{"formula": "elementary step *MoOCl4 + *BH2 → *MoOCl3 + *BH2Cl on the Mo(321) surface", "xc": "r2SCAN+rVV10//rev-vdW-DF2", "remark": "this method puts whole depositions too far uphill", "ΔE of reaction with adsorbates at infinite separation [eV]": -0.10}
{"formula": "step in which adsorbed CH3CO and adsorbed O react to give adsorbed CH2CO and adsorbed OH on Ru(0001)", "xc": "r2SCAN+rVV10//rev-vdW-DF2", "remark": "not checked against measurements", "ΔE of reaction with adsorbates at infinite separation [eV]": 0.49}